DFT results

polar orthorhombic Hf<sub>0.75</sub>Zr<sub>0.25</sub>O<sub>2</sub> (space group 29) with a cation-site Ti fraction of 3.12%, cell and ions relaxed to zero stress, single Hf<sub>23</sub>Zr<sub>8</sub>TiO<sub>64</sub> SQS cell | r²SCAN (remark: not checked against measurements) | B<sub>H</sub> 204 GPa | shear modulus G (VRH) 112 GPa
Y,H-codoped polar orthorhombic ZrO<sub>2</sub> (Pca2₁) with Y on 3.12% of cation sites and H on 1.56% of anion sites, cell and ions relaxed to zero stress, single Zr<sub>31</sub>YO<sub>63</sub>H SQS cell | HSE06 (remark: not checked against measurements) | B<sub>H</sub> 207 GPa | shear modulus G (VRH) 106 GPa
lanthanum- and gadolinium-doped Pca2_1 Hf<sub>0.5</sub>Zr<sub>0.5</sub>O<sub>2</sub> with the two dopants on 6.25% and 6.25% of the cation sites respectively and 3.12% of the O sites vacant for charge compensation, cell and ions relaxed to zero stress, single Hf<sub>14</sub>Zr<sub>14</sub>La<sub>2</sub>Gd<sub>2</sub>O<sub>62</sub> SQS cell | r2SCAN+rVV10 (remark: not checked against measurements) | B<sub>H</sub> 202 GPa | shear modulus G (VRH) 89 GPa
polar Pca2₁ phase of Hf<sub>0.25</sub>Zr<sub>0.75</sub>O<sub>2</sub> with 12.5 cat.% Ga and compensating vacancies on 3.12% of O sites, cell and ions relaxed to zero stress, single Zr<sub>21</sub>Hf<sub>7</sub>Ga<sub>4</sub>O<sub>62</sub> SQS cell | PBEsol (remark: not checked against measurements; the polar phase is strongly distorted; uncertain, as one strain is very soft) | B<sub>H</sub> 182 GPa | shear modulus G (VRH) 76 GPa
polar orthorhombic (Pca21) ZrO2 with Ba on 6.25% of the cation sites and Ta on 12.5% of the cation sites, stress-free, one quasi-random Zr26Ta4Ba2O64 cell | LDA (remark: not checked against measurements) | B<sub>H</sub> 198 GPa | shear modulus G (VRH) 97 GPa
polar Pca2₁ phase of ZrO<sub>2</sub> with 6.25 cat.% Tm and compensating vacancies on 1.56% of O sites, cell and ions relaxed to zero stress, single Zr<sub>30</sub>Tm<sub>2</sub>O<sub>63</sub> SQS cell | r2SCAN+rVV10 (remark: not checked against measurements) | B<sub>H</sub> 208 GPa | shear modulus G (VRH) 100 GPa